First-principles data

compound & space group & system & functional & result \\
\hline
anti-Ruddlesden–Popper Ca4As2O & I4/mmm & (103) surface & r2SCAN+rVV10 & surface energy σ 1.07 J m-2 \\
NO2 & P-1 & - & DFT-HSE06 & calculated band gap 2.77 eV \\